Computed values

Compound  System  Method  Remark  Free-surface segregation energy from a substitutional site in bulk Ir (negative if bound) (solute on the Ta fracture surface) [eV]
Cu-doped Ir(111)/bcc Ta(110) coincidence interface  area per solute 0.77 nm², surface cell ratio 6:5, relative rotation 19.5°, residual Ta strain 0.8% / -1.3%  r2SCAN  not checked against measurements; an idealized interface, with no sites tried inside the Ta; the conductor would break within itself first  -0.44